LDA run on tetragonal CaHfNi2C2 in P-4m2, neutral calcium-site vacancy, vs. pure elements, 24 atoms/cell finished: formation energy = 4.38 eV
PBE run on trigonal Mg3CdZn2O6 in P3m1, neutral magnesium-site vacancy (site 3 of 3), periodic cell with 36 atoms finished: mean outward shift of the defect site's first shell of neighbours = 0.315 Å, largest shift of a host atom = 0.332 Å
PBE run on trigonal ordered Mg0.25Cd0.25Zn0.5O(11-20) surface in P3m1, t_film = 5.0 Å finished: mean distance to the nearest neighbour = 1.949 Å, distance between the film's outermost nuclei = 3.716 Å, shortest distance between two atoms = 1.870 Å
HSE06@PBE run on orthorhombic ordered Ge0.5Si0.5O2 in Cmmm finished: calculated band gap = 5.06 eV
PBE run on monoclinic LiSr2Ca2GaAs4 in Cm finished: density = 3.972 g/cm³, mean distance to the nearest neighbour = 2.736 Å, lattice constant a = 16.34 Å, lattice constant b = 4.337 Å, lattice constant c = 7.455 Å, β of the conventional cell = 90.56 °
PBE run on tetragonal Y3Al2(100) surface in P4_2/mnm, t_film = 4.1 Å finished: density of states within about 0.2 eV of the Fermi level = 1.324 states/eV per atom
LDA run on VTaC2 in R-3m finished: density of states within about 0.4 eV of the Fermi level = 0.417 states/eV per atom
PBE+D3(BJ) run on stishovite (silica) in P4_2/mnm (remark: doubtful: it includes the strain energy of another functional's geometry) finished: formation energy = -2.73 eV/atom; vs observed: formation enthalpy = -874.4 kJ/mol (stishovite, 298 K)
PBE run on orthorhombic CsAuO(100) surface in Cmcm, t_film = 8.7 Å finished: ionization energy = 2.88 eV
GFN1-xTB (tight binding) run on trigonal C3Si in P3m1, indium incorporated on the silicon sublattice, 1-in-9 replacement finished: calculated widest gap near the Fermi level = 1.230 eV, calculated gap between filled and empty levels = 0.000 eV
HSE06@PBE run on RbAuO in I4/mmm, (110) surface, 14.0 Å film (remark: doubtful: the step to a band edge, which was taken from another method's bands, may not hold here) finished: calculated band gap = 2.87 eV
HSEsol run on Hf2N2S in P63/mmc, F substituting for S, 1 in 6 finished: calculated widest gap near the Fermi level = 1.639 eV, calculated gap between filled and empty levels = 0.000 eV
SevenNet-0 (machine-learned potential) run on rhombohedral ordered Na0.5Li0.5Ta0.5Nb0.5O3 in R3 finished: bulk modulus = 92 GPa
r²SCAN run on cubic NaSb2 in Fd-3m, neutral sodium-site vacancy, in the antimony-rich limit, using a cell of 48 atoms (remark: doubtful: the cell's symmetry or starting geometry may have kept it from a lower structure) finished: formation energy = 0.83 eV
PBE run on Ge7Si3 in R3m finished: lattice constant a = 4.012 Å, lattice constant c = 49.09 Å
PBEsol run on arsenic triiodide, cadmium incorporated on the arsenic sublattice in a sheet, 1-in-8 replacement (remark: doubtful: the moment doesn't fit the electron count, so bands are partly filled on this k-mesh) finished: calculated widest gap near the Fermi level = 2.205 eV, calculated gap between filled and empty levels = 0.000 eV